| Formula | Theory | Remark | Log10 of the backward rate constant in s⁻¹ (300 °C, per site at unit coverages) |
|---|---|---|---|
| elementary step *Al(CH3)2 + *MoCl5 → *Al(CH3)2Cl + *MoCl4 on the Mo(111) surface | harmonic transition-state theory on rev-vdW-DF2 | this method missed its lab check on barriers; no saddle was found on the path; further bonds break past the saddle | 7.6 |